Pb4Zr2Sb2O13 [Imm2], -3.6% uniaxial strain along [100]
functional: r2SCAN
effective mass of electrons: 0.36 m0

MgPbSSe [R3m], -2.4% biaxial strain in the (11-20) plane
functional: PBE
effective mass of electrons: 0.27 m0